Computed values

delafossite AgCrO2 [R-3m] by r2SCAN+U → electron mass (in the ab plane) 1.3 m_e, electron mass (along c) 0.54 m_e
Mg3MnO4 [Pmmm] by r2SCAN+U → electron mass (along b) 0.36 m_e, electron mass (along c) 0.36 m_e, electron mass (along a) 0.37 m_e
SrCdSbH [P3m1] by DFT (r2SCAN) → electron mass (in the ab plane) 0.22 m_e, electron mass (along c) 0.53 m_e
RbCON4H [P-1] by DFT (r2SCAN) → electron mass (at 9° from the normal to the bc plane) 2.6 m_e, electron mass (at 2° from b) 3.1 m_e, electron mass (at 11° from the normal to the ab plane) 18 m_e
BaNiScSe3 [P-1] by r2SCAN+rVV10 → electron mass (along a) 1.7 m_e, electron mass (at 15° from the normal to the ac plane) 4.0 m_e, electron mass (at 15° from c) 5.8 m_e
hulsite (Fe3O2(BO3)) by r2SCAN+U → electron mass (along a) 0.64 m_e, electron mass (along b) 13 m_e
Cs3AcNb2O8 [P-3m1] by DFT (r2SCAN) → electron mass (in the ab plane) 0.85 m_e, electron mass (along c) 1.5 m_e
C4H12Cl4S2Sn [P2_1/c] by r2SCAN+rVV10 → electron mass (along b) 1.1 m_e, electron mass (at 7° from the normal to the bc plane) 1.2 m_e, electron mass (at 7° from c) 4.6 m_e
C14H10F2O4S2 [P-1] by r2SCAN+rVV10 → electron mass (at 8° from a) 5.8 m_e, electron mass (at 20° from b) 24 m_e, electron mass (at 10° from the normal to the ab plane) 46 m_e
RbNp3O9 [Pm] by DFT (r2SCAN) → electron mass (along b) 0.98 m_e, electron mass (along [101]) 1.7 m_e
AlVMoO7 [Pnma] by DFT (r2SCAN) → electron mass (along b) 1.7 m_e
SrZnOS [Pbca] by DFT (r2SCAN) → electron mass (along b) 0.24 m_e, electron mass (along c) 0.31 m_e, electron mass (along a) 0.39 m_e